Calculated properties

Mn2Ge (P63/mmc), no spin
functional: PBEsol
density of states within about 0.4 eV of the Fermi level: 1.863 states/eV per atom
energy relative to the ferromagnetic start: 231.2 meV per Mn atom

AsRhF6 (R-3)
functional: HSE06
formation energy: -1.87 eV/atom

barium zirconium oxide (BaZrO3) (I4/mcm), +4.5% shear strain between [100] and [001]
functional: PBEsol
remark: doubtful
hole mass (harmonic mean over directions): 3.042 m_e

CaIrIn2 (Cmcm)
functional: r2SCAN
density of states within about 0.2 eV of the Fermi level: 0.452 states/eV per atom